DFT results

Task: estimate the r2SCAN meta-GGA result for an added oxygen atom in amorphous Mo2C (in one cell, at the highest saddle of the easiest endless path, with nearby atoms Mo 1.96, Mo 1.99, Mo 2.16, C 2.24, Mo 2.40 Å away) (remark: a learned potential made the glass).
Answer: imaginary vibrational frequency of O in the fixed host (lowest of three modes) 251 cm⁻¹, middle of the three O normal-mode frequencies in a rigid host 447 1/cm and wavenumber of the highest of three localised oxygen modes in a rigid host 708 1/cm